Simulation summary

When Te(Se) (site 3 of 3) in Sb4Se3 in No. 166 (dopant: Te, 16.7%) is calculated with r2SCAN+D3(BJ), the lattice constant a is 4.145 Å, the lattice constant c is 81.59 Å, the mean distance from the doped site to its 3 nearest neighbours is 2.977 Å and the change in volume per atom is 2.263 %.

When TiIr5 in No. 65 is calculated with PET-OMAD-S (machine-learned potential), the volume is 14.0 Å³ per atom.

When Ti8In2N4SeS in No. 44 is calculated with BEEF-vdW (remark: doubtful: it includes the strain energy of another functional's geometry), the energy of formation is -1.21 eV per atom.

We ran PET-MAD-S 1.6 (machine-learned potential) on Ru(Ir) in TiIrAl5 in No. 123 (1-in-4 replacement) and found that its substitution energy is 0.65 eV.